Computed values

crystal  theory  remark  result
rhombohedral BaSnF6(10-10)/tetragonal WO3(001) junction  r2SCAN+rVV10  -  ideal work of separation (W_sep) 0.399 J m-2; shortest film–substrate distance 2.31 Å; interface dipole potential -0.640 eV
β-W(111)/fluorite ThO2(111) junction  r2SCAN+rVV10  this method failed a lab check: work of separation  ideal work of separation (W_sep) 2.70 J m-2
tetragonal MoO2(100)/monoclinic MgV2O6(001) junction, coincidence cell 2  r2SCAN+rVV10  this method failed a lab check: work of separation  ideal work of separation (W_sep) 0.598 J m-2
F-43m HfPdSn(110) on P21/c SrNb2O6(010)  r2SCAN+rVV10  -  ideal work of separation (W_sep) 1.55 J m-2; shortest film–substrate distance 1.94 Å; interface dipole potential 0.873 eV
Pnna BiNbO4(010) on F-43m GaP(110)  r2SCAN+rVV10  -  ideal work of separation (W_sep) 0.485 J m-2; shortest film–substrate distance 1.83 Å; interface dipole potential -1.45 eV
cubic LaS(100)/X1-La2SiO5(010) junction  r2SCAN+rVV10  this method failed a lab check: work of separation  ideal work of separation (W_sep) 0.762 J m-2
tetragonal Sm2O2Te(103)/orthorhombic CsPbBr3(010) junction  r2SCAN+rVV10  -  ideal work of separation (W_sep) 0.717 J m-2; shortest film–substrate distance 2.34 Å; interface dipole potential -0.757 eV
α-Ti3SiC2(0001)/α-Ti3AlC2(0001) junction  r2SCAN+rVV10  -  ideal work of separation (W_sep) 6.40 J m-2; shortest film–substrate distance 2.69 Å; contact potential difference Φ(film) − Φ(substrate) 0.781 eV
Ru(0001) on corundum-structured Al2O3(0001)  r2SCAN+rVV10  this method failed a lab check: a work of adhesion's change between two substrates  separation work 1.29 J m-2; adhesion energy Wad (capped at twice the metal's surface energy) 1.29 J m-2; equilibrium contact angle 127 degrees
MAX-phase Ti2GaN(0001)/cubic TaN(100) junction  r2SCAN+rVV10  -  ideal work of separation (W_sep) 3.99 J m-2; shortest film–substrate distance 2.03 Å; contact potential difference Φ(film) − Φ(substrate) 1.80 eV
hexagonal Mg(0001)/ε-GaSe(0001) junction  r2SCAN+rVV10  this method failed a lab check: work of separation  ideal work of separation (W_sep) 0.239 J m-2
C2/c Y2MoO6(010) on R3m MoS2(0001)  r2SCAN+rVV10  -  ideal work of separation (W_sep) 0.335 J m-2; shortest film–substrate distance 2.93 Å; interface dipole potential 0.0702 eV
L12 Ni3Si(100)/cubic TiC(100) junction  r2SCAN+rVV10  -  ideal work of separation (W_sep) 3.65 J m-2; shortest film–substrate distance 1.90 Å; contact potential difference Φ(film) − Φ(substrate) 0.397 eV
Fm-3m NbC(100) on P4/nmm TaMoN(001)  r2SCAN+rVV10  -  ideal work of separation (W_sep) 3.47 J m-2; shortest film–substrate distance 2.27 Å; contact potential difference Φ(film) − Φ(substrate) 0.997 eV
monoclinic NbAs2(20-1)/orthorhombic Cr3C2(001) junction  r2SCAN+rVV10  -  ideal work of separation (W_sep) 3.43 J m-2; shortest film–substrate distance 2.32 Å; contact potential difference Φ(film) − Φ(substrate) 0.441 eV
C2/c LaNbO4(22-1) on Fmmm Rb2P3(111)  r2SCAN+rVV10  -  ideal work of separation (W_sep) 0.583 J m-2; shortest film–substrate distance 2.65 Å; interface dipole potential 1.22 eV
cubic Si(110)/monoclinic TaON(100) junction  r2SCAN+rVV10  -  ideal work of separation (W_sep) 1.83 J m-2; shortest film–substrate distance 1.66 Å; interface dipole potential -0.101 eV
orthorhombic RuSb2(010)/tetragonal CuInSe2(101) junction  r2SCAN+rVV10  -  ideal work of separation (W_sep) 0.723 J m-2; shortest film–substrate distance 2.54 Å; interface dipole potential -0.0907 eV
tetragonal BiOBr(001)/hexagonal PrBr3(10-11) junction  r2SCAN+rVV10  -  ideal work of separation (W_sep) 0.211 J m-2; shortest film–substrate distance 3.49 Å; interface dipole potential -0.360 eV
cubic Yb(111)/cubic Ca(111) junction, coincidence cell 2  r2SCAN+rVV10  -  ideal work of separation (W_sep) 1.18 J m-2; shortest film–substrate distance 3.86 Å; contact potential difference Φ(film) − Φ(substrate) -0.366 eV
cubic LiBr(100)/rhombohedral MoS2(0001) junction  r2SCAN+rVV10  -  ideal work of separation (W_sep) 0.248 J m-2; shortest film–substrate distance 3.61 Å; interface dipole potential -0.114 eV
trigonal Ni2In3(0001)/cubic LaZn(110) junction, coincidence cell 2  r2SCAN+rVV10  -  ideal work of separation (W_sep) 2.09 J m-2; shortest film–substrate distance 2.67 Å; contact potential difference Φ(film) − Φ(substrate) 1.11 eV
fcc Cu(100)/orthorhombic BaTiO3(100) junction  r2SCAN+rVV10  this method failed a lab check: work of separation  ideal work of separation (W_sep) 1.39 J m-2
F-43m TiPtGe(100) on I-42d CdSiAs2(101), fit 2  r2SCAN+rVV10  -  ideal work of separation (W_sep) 1.64 J m-2; shortest film–substrate distance 2.33 Å; interface dipole potential 0.0711 eV
tetragonal CdZnTe2(112) [zincblende (110)]/tetragonal MgF2(100) junction, coincidence cell 3  r2SCAN+rVV10  -  ideal work of separation (W_sep) 0.370 J m-2; shortest film–substrate distance 2.25 Å; interface dipole potential -0.371 eV
Im-3m W(110) on P42/m La2Pd2O5(100)  r2SCAN+rVV10  this method failed a lab check: work of separation  ideal work of separation (W_sep) 1.65 J m-2
Pb(111) on Ti-ended Ti2AlN(0001)  r2SCAN+rVV10  -  separation work 2.73 J m-2; adhesion energy Wad (capped at twice the metal's surface energy) 0.931 J m-2; equilibrium contact angle 0 degrees; interlayer distance at the interface 2.40 Å
cubic InSb(110)/tetragonal LaOF(100) junction  r2SCAN+rVV10  -  ideal work of separation (W_sep) 0.383 J m-2; shortest film–substrate distance 2.10 Å; interface dipole potential 1.44 eV
cubic LiBr(100)/tetragonal CuInS2(110) junction, coincidence cell 2  r2SCAN+rVV10  -  ideal work of separation (W_sep) 0.397 J m-2; shortest film–substrate distance 2.48 Å; interface dipole potential -0.458 eV
rhombohedral RbDyS2(11-20)/hexagonal MoTe2(0001) junction, coincidence cell 2  r2SCAN+rVV10  -  ideal work of separation (W_sep) 0.307 J m-2; shortest film–substrate distance 3.54 Å; interface dipole potential -0.432 eV
half-Heusler HoAuSn(110)/tetragonal CuInSe2(110) junction  r2SCAN+rVV10  -  ideal work of separation (W_sep) 1.48 J m-2; shortest film–substrate distance 2.58 Å; interface dipole potential -0.665 eV
InSe(0001) [P-6m2]/tetragonal BaSe3(101) junction  r2SCAN+rVV10  -  ideal work of separation (W_sep) 0.287 J m-2; shortest film–substrate distance 3.21 Å; interface dipole potential 0.326 eV